DFT results

formula; symmetry; case; theory; remark; result; observed
Sn3Ge8Si3; Cm, No. 8; -; SevenNet-0 (machine-learned potential); -; lowest optical phonon frequency at Γ (imaginary shown as negative) 27.28 cm⁻¹; -
Fe3Co2Pd; P4/mmm; -; PET-OMat-S (machine-learned potential); -; lowest optical phonon frequency at Γ (imaginary shown as negative) 91.07 cm⁻¹; -
cadmium monoxide; F-43m, No. 216; (110) plane strained biaxially by -2%; MACE-MPA-0 (machine-learned potential); -; lowest optical phonon frequency at Γ (imaginary shown as negative) 311.4 cm⁻¹; -
wurtzite cadmium monosulfide; -; +1% [11-20] uniaxial strain; Stillinger-Weber (force field); -; lowest optical phonon frequency at Γ (imaginary shown as negative) 96.05 cm⁻¹; -
Cu2InAlO4; P-3m1, No. 164; -; r²SCAN+D3(BJ); -; lowest optical phonon frequency at Γ (imaginary shown as negative) 50.97 cm⁻¹; -
HgZnSeTe; R3m; on the lattice of CdZnSeTe; DFT (LDA); -; lowest optical phonon frequency at Γ (imaginary shown as negative) 30.29 cm⁻¹; -
beta-trisilicon tetranitride; -; -; SevenNet-l3i5 (machine-learned potential); -; lowest optical phonon frequency at Γ (imaginary shown as negative) 161.9 cm⁻¹; -
Cd4S3Te; P3m1; -; PBEsol+D3; -; lowest optical phonon frequency at Γ (imaginary shown as negative) 18.60 cm⁻¹; -
Cd4SSeTe2; R3m, No. 160; -; MACE-MPA-0 (machine-learned potential); -; lowest optical phonon frequency at Γ (imaginary shown as negative) 23.20 cm⁻¹; -
Ca2TiMnO6; Fm-3m; -; SevenNet-l3i5 (machine-learned potential); not the ground state; lowest optical phonon frequency at Γ (imaginary shown as negative) -201.9 cm⁻¹; -
ZrRuCoSi2; I-4m2, No. 119; -; PET-OMat-S (machine-learned potential); -; lowest optical phonon frequency at Γ (imaginary shown as negative) 123.6 cm⁻¹; -
La3YFe4O12; Im-3m, No. 229; -; PET-OMat-S (machine-learned potential); -; lowest optical phonon frequency at Γ (imaginary shown as negative) -241.5 cm⁻¹; -
orthorhombic tridymite (SiO2); C2221; -; DFT (PBE); -; "lowest optical phonon frequency at Γ (imaginary shown as negative) 46.97 cm⁻¹; ⟨ε∞⟩ 2.191"; SiO2 (amorphous): electronic permittivity 2.25
Hg2SeTe; R3m; -; DFT (PBEsol); -; lowest optical phonon frequency at Γ (imaginary shown as negative) 19.61 cm⁻¹; -
GeHf5N8; R-3m, No. 166; -; PET-OMat-S (machine-learned potential); -; lowest optical phonon frequency at Γ (imaginary shown as negative) 49.94 cm⁻¹; -
trilithium vanadate; Pmn2_1, No. 31; -; DFT (PBEsol); -; "lowest optical phonon frequency at Γ (imaginary shown as negative) 141.4 cm⁻¹; ⟨ε∞⟩ 3.248; long-wavelength refractive index n∞ averaged over polarisation directions 1.802"; -
GeSiC2; P3m1, No. 156; (11-20) plane strained biaxially by +2.4%; MACE-MPA-0 (machine-learned potential); -; lowest optical phonon frequency at Γ (imaginary shown as negative) 190.6 cm⁻¹; -
GeSiO4; Cmmm, No. 65; ε = +2% along [100], all other strain components zero; DFT (PBEsol); -; "lowest optical phonon frequency at Γ (imaginary shown as negative) 190.4 cm⁻¹; ⟨ε∞⟩ 3.931"; -
MoSSe; P63mc; -0.8% uniaxial strain along [1-100]; PBE+D3(BJ); -; lowest optical phonon frequency at Γ (imaginary shown as negative) 33.69 cm⁻¹; -
TaSbO5; Pmc2_1, No. 26; -; PET-OMat-S (machine-learned potential); -; lowest optical phonon frequency at Γ (imaginary shown as negative) 22.60 cm⁻¹; -
CoNiAl2; P4/mmm, No. 123; -; PET-OMAD-S (machine-learned potential); -; lowest optical phonon frequency at Γ (imaginary shown as negative) 180.9 cm⁻¹; -
GdYTe2; P-6m2, No. 187; -; SevenNet-l3i5 (machine-learned potential); -; lowest optical phonon frequency at Γ (imaginary shown as negative) 78.10 cm⁻¹; -
rock-salt caesium bromide; -; (001) plane strained biaxially by -1.5%; DFT (r2SCAN); -; lowest optical phonon frequency at Γ (imaginary shown as negative) 70.85 cm⁻¹; -
Pd2GeSi; P4mm, No. 99; -; DFT (PBEsol); -; lowest optical phonon frequency at Γ (imaginary shown as negative) 111.5 cm⁻¹; -
L12 Ni3Fe; Pm-3m; -; MACE-MPA-0 (machine-learned potential); -; lowest optical phonon frequency at Γ (imaginary shown as negative) 194.8 cm⁻¹; -
HfZr3N4; Pm-3m, No. 221; -; MACE-MPA-0 (machine-learned potential); -; lowest optical phonon frequency at Γ (imaginary shown as negative) 107.3 cm⁻¹; -
TiWAl6; P4/mmm, No. 123; (001) plane strained biaxially by -1.6%; EAM (force field); doubtful: it relaxed to a cell whose proportions differ from the given one's by over 8%; lowest optical phonon frequency at Γ (imaginary shown as negative) 87.77 cm⁻¹; -
δ-titanium(III) nitride; -; +1% [001] uniaxial strain; DFT (LDA); -; lowest optical phonon frequency at Γ (imaginary shown as negative) 520.3 cm⁻¹; -
TlIn2P3; I-4m2, No. 119; -; DFT (LDA); -; lowest optical phonon frequency at Γ (imaginary shown as negative) 46.97 cm⁻¹; -
Cd2STe; P3m1, No. 156; +3% (0001) biaxial strain, out-of-plane dimension fixed; DFT (LDA); -; lowest optical phonon frequency at Γ (imaginary shown as negative) 35.70 cm⁻¹; -
Hf3As2S3; P-62m, No. 189; -; PET-OMAD-S (machine-learned potential); -; lowest optical phonon frequency at Γ (imaginary shown as negative) 67.62 cm⁻¹; -
rock-salt lanthanum monophosphide; Fm-3m, No. 225; (001) plane strained biaxially by -1.5%; PET-OMAD-S (machine-learned potential); -; lowest optical phonon frequency at Γ (imaginary shown as negative) 124.6 cm⁻¹; -